DFT results

- diamond cubic Si, defect pair of a substitutional Au impurity and interstitial F (Au_Si–F_i), charge -1, spin 1/2, about Cs symmetry, nucleus: Si with 3 Si at 2.32 to 2.36 Å and 1 Au at 2.43 Å, with the most spin: PBEsol on HSE06 geometries (remark: a mean over unlike nuclei or directions; sensitive to the k-mesh; the isotropic part lacks core polarization) ²⁹Si isotropic hyperfine coupling constant -111 MHz, silicon-29 dipolar hyperfine coupling constant (A∥ − A_iso)/2 -20.9 MHz
- 4H-SiC, Si self-interstitial (Si_i), 4H polytype, charge +3, spin 1/2, about C3v symmetry, nucleus: Si with 3 C at 1.83 Å and 6 Si at 2.36 to 2.37 Å, part of the defect and with the most spin: HSE06 (remark: this charge is never the stable one; the isotropic part lacks core polarization) ²⁹Si isotropic hyperfine coupling constant -1073 MHz, silicon-29 dipolar hyperfine coupling constant (A∥ − A_iso)/2 -40.3 MHz
- monoclinic HfO2, defect pair of Si on the Hf site and the O self-interstitial (Si_Hf–O_i), charge -1, spin 1/2, about C1 symmetry, nucleus: Si with 4 O at 1.63 to 1.66 Å, part of the defect, 3.09 Å from the atom with the most spin: HSE06 (remark: this charge is never the stable one; the isotropic part lacks core polarization) ²⁹Si isotropic hyperfine coupling constant 6.90 MHz, silicon-29 dipolar hyperfine coupling constant (A∥ − A_iso)/2 -2.33 MHz
- β-Si3N4, interstitial C (C_i), charge +3, spin 1/2, about Cs symmetry, nucleus: Si with 4 N at 1.70 to 1.86 Å, 2.83 Å from the atom with the most spin, mean of 2 alike: r2SCAN on HSE06 geometries (remark: the isotropic part lacks core polarization) ²⁹Si isotropic hyperfine coupling constant -29.7 MHz, silicon-29 dipolar hyperfine coupling constant (A∥ − A_iso)/2 -2.44 MHz
- Si2N2O [Cmc2_1], defect pair of a vacancy on the Si sublattice and interstitial H (V_Si–H_i), charge -2, spin 1/2, about C1 symmetry, nucleus: Si with 1 O at 1.62 Å and 3 N at 1.69 to 1.75 Å, 1.69 Å from the atom with the most spin: HSE06 (remark: the isotropic part lacks core polarization) ²⁹Si isotropic hyperfine coupling constant 35.4 MHz, silicon-29 dipolar hyperfine coupling constant (A∥ − A_iso)/2 -1.95 MHz
- α-quartz SiO2 [P3221], Al on Si's site next to interstitial H, charge +1, spin 1/2, about C1 symmetry, nucleus: Si with 4 O at 1.59 to 1.67 Å, 1.67 Å from the atom with the most spin: DD-PBE0 on HSE06 geometries (remark: HSE06, which gave the structure, may spread the hole too far; the isotropic part lacks core polarization) ²⁹Si isotropic hyperfine coupling constant 28.5 MHz, silicon-29 dipolar hyperfine coupling constant (A∥ − A_iso)/2 -0.65 MHz
- HfSiO4 [I4_1/amd], Ge on the Hf site (GeHf), charge -1, spin 1/2, about C2v symmetry, nucleus: Si with 4 O at 1.62 to 1.63 Å, 3.7 Å from the atom with the most spin, mean of 2 alike: DD-PBE0 on HSE06 geometries (remark: this charge is never the stable one; the isotropic part lacks core polarization) ²⁹Si isotropic hyperfine coupling constant -13.0 MHz, silicon-29 dipolar hyperfine coupling constant (A∥ − A_iso)/2 -1.55 MHz